r2SCAN+rVV10 predicts that chromium selenide bromide in No. 59 has a net moment μ$_{net}$ of the free-standing layer of 3 μB per formula unit, a layer thickness d (between outermost atomic centres) of 5.68 Å, a monolayer strain on release from the crystal of -0.3 %, a bulk layer spacing d of 7.79 Å and a shortest interlayer contact of 3.78 Å. DFT (r2SCAN) predicts that the (010) surface of RbH2PO3 in P21/c (ending in H (out of H2O) over Rb (out of RbO), half a plane of P2O2, O (out of RbO), 2 H, O, HO (out of H2O) and O) has a half the trace of the surface stress tensor (tensile positive) of 0.0 N/m. DFT (r2SCAN) predicts that a random solid solution of Ga$_x$Cu$_{1-x}$N (x = 0.75) in No. 186 has a mixing enthalpy of 85.7 meV per atom, an interaction parameter of mixing Ω$_{mix}$ of 0.914 eV per shared site, a net spin magnetization of 0.15 μB per atom, a density ρ of 6.03 g/cm3 and an excess volume relative to Vegard's law of 1.2 %. r2SCAN with HSE06 band edges predicts that a missing Mg atom ($\mathrm{v_{Mg}}$) in diopside-type CaMgGe$_2$O$_6$ (remark: further charges may be stable) has a charge-state transition level (-/2-) referenced to the VBM of 2.18 eV and a charge-state transition level (-/2-) under the CBM of 2.99 eV. r2SCAN+rVV10 gives CdNpCl6 in C2/m a formation energy relative to the convex hull of 27 meV per atom, an energy of cohesion of 3.64 eV/atom, a density ρ of 4.25 g/cm3 and a SOC-corrected formation energy of -1.871 eV/atom. r2SCAN with HSE06 band edges predicts that the O self-interstitial ($\mathrm{O_{i}}$) in bixbyite dysprosium oxide (in the growth that favours it most) has a defect formation energy at mid-gap of 0.20 eV. r2SCAN with HSE06 band edges predicts that a missing Ge atom ($\mathrm{v_{Ge}}$) in K2NiF4-type calcium orthogermanate has a no. of unpaired e⁻ (charge -4) of 0.00. r2SCAN+rVV10 predicts that the (130) surface of Ba2ZnBi2 in Ibam (ending in Ba over Bi and BaBi, from the bulk band edges) has an ionization potential of 2.74 eV. hybrid DFT (HSE06) predicts that Mg vacancy in MgSnN2 in I-42d has a charge-state transition level (3+/2+) referenced to the VBM of 0.25 eV, a charge-state transition level (3+/2+) under the CBM of 1.93 eV, a charge-state transition level (-/2-) referenced to the VBM of 1.71 eV and a charge-state transition level (-/2-) under the CBM of 0.47 eV. r2SCAN+rVV10 gives the (1 0 -1) surface plane of BaGeS$_3$ in No. 14 (top layer BaS, then S, from the bulk band edges) an ionization potential of 5.17 eV. r2SCAN+rVV10 gives TaNbS$_4$ in No. 6 a cell volume per atom of 19.7 Å3/atom. DFT (r2SCAN) gives the (0 0 1) surface plane of ScPdSi in No. 62 (top layer Sc, then Si) a half the trace of the surface stress tensor (tensile positive) of 1.4 N/m. r2SCAN with HSE06 band edges predicts that the P self-interstitial ($\mathrm{P_{i}}$) in Ga$_5$P$_3$Se$_3$ in No. 25 (in the growth that favours it most) (remark: further charges may be stable) has a formation energy in the +1 charge state with the Fermi level at the valence band maximum of 2.01 eV, a formation energy in the 0 charge state with the Fermi level at the valence band maximum of 2.88 eV and a formation energy in the -1 charge state with the Fermi level at the valence band maximum of 3.60 eV. DFT (r2SCAN) gives a vacancy of N next to interstitial H in BN in F-43m (remark: the atom fills the vacancy; v_N–H_i can rearrange into a lower defect; v_N can rearrange into a lower defect) a binding energy ($\mathrm{v_{N}}^{+}$ + $\mathrm{H_{i}}^{+}$ → ($\mathrm{v_{N}}$-$\mathrm{H_{i}}$)$^{2+}$, isolated defects minus complex) of 3.31 eV. DFT (r2SCAN) predicts that an excess electron self-trapped as a small polaron in palmierite-type barium phosphate has an energy gain upon self-trapping of 0.43 eV, a level depth from the CBM (E$_{CBM}$ − E) of 1.20 eV, a distortion energy E$_{dist}$ of 0.77 eV and a migration barrier of 0.05 eV. r2SCAN with HSE06 band edges predicts that a Tb dopant on a Pd site in F6PdZn in R-3 (remark: further charges may be stable) has a N$_{unpaired}$ (excluding 4f, q = 0) of 1 and a N$_{unpaired}$ (excluding 4f, q = -1) of 0.00.